Calculated properties

DFT (r2SCAN) gives Ag2CuSn (Pmm2) (+1% [001] uniaxial strain, lateral dimensions fixed) a density of states within about 0.2 eV of the Fermi level of 0.263 states/eV per atom, an energy relative to the unstrained cell of 0.611 meV/atom and a uniaxial stress, positive in tension of 1.232 GPa.
DFT-LDA gives Ga-II (I-43d) (+3% [110] uniaxial strain, lateral dimensions fixed) a density of states within about 0.2 eV of the Fermi level of 0.459 states/eV per atom.
DFT (PBEsol) gives FeCoNi (Pmm2) a density of states within about 0.2 eV of the Fermi level of 0.756 states/eV per atom, a spin polarisation near the Fermi level of -58.58 % and a largest spin moment on one atom of 2.644 μB.
DFT (PBEsol) gives NaTl-type NaIn a density of states within about 0.2 eV of the Fermi level of 0.237 states/eV per atom and a mean Fermi velocity of 7.611 10⁵ m/s.
DFT (PBE) predicts that Ga3PAsSb (P3m1) has a density of states within about 0.2 eV of the Fermi level of 0.021 states/eV per atom.
DFT (r2SCAN) gives RuCoAl2 (P4/mmm) (shear strain of +2.25% between the [110] and [001] directions) a density of states within about 0.2 eV of the Fermi level of 0.479 states/eV per atom, a mean Fermi velocity of 4.577 10⁵ m/s, an energy relative to the unstrained cell of 2.666 meV/atom and a shear stress of 3.086 GPa.
DFT (PBEsol) predicts that double perovskite Ba2CaIrO6 ([001] axis strained uniaxially by +2.4%) (remark: not the ground state; doubtful) has a density of states within about 0.2 eV of the Fermi level of 0.480 states/eV per atom and a spin polarisation near the Fermi level of 19.10 %.
DFT (PBEsol) gives Fe3PtNi2 (P4/mmm) (fixed Fe3PtPd2 cell) a density of states within about 0.2 eV of the Fermi level of 0.834 states/eV per atom, a spin polarisation near the Fermi level of -56.68 % and a largest spin moment on one atom of 2.900 μB.
DFT (PBEsol) predicts that RuFe3Pb4 (R3) (on the lattice of RuFe3Sn4) has a density of states within about 0.2 eV of the Fermi level of 0.984 states/eV per atom, a spin polarisation near the Fermi level of -61.12 % and a largest spin moment on one atom of 1.738 μB.
LAK predicts that CrMoC2 (P4/mmm) has a density of states within about 0.2 eV of the Fermi level of 0.334 states/eV per atom, a mean Fermi velocity of 5.106 10⁵ m/s, a spin polarisation near the Fermi level of -13.94 % and a largest spin moment on one atom of 2.439 μB.
DFT (PBEsol) predicts that Ni5CoSn2 (Amm2) (at a pressure of 5 GPa) has a density of states within about 0.2 eV of the Fermi level of 0.820 states/eV per atom, a spin polarisation near the Fermi level of -29.80 % and a largest spin moment on one atom of 0.592 μB.
PW91 predicts that VGa2 (P6422) has a density of states within about 0.2 eV of the Fermi level of 0.861 states/eV per atom.